[SevenNet-0 (machine-learned potential)] molybdenum monophosphide (P-6m2), uniaxially strained by -2.4% along [0001]: lowest Γ-point phonon frequency excluding acoustic modes (imaginary reported as negative) = 284.6 cm^-1
[PET-OMat-S (machine-learned potential)] Ti2AgIn (P4mm), +2% uniaxial strain along [100]: lowest Γ-point phonon frequency excluding acoustic modes (imaginary reported as negative) = 108.0 cm^-1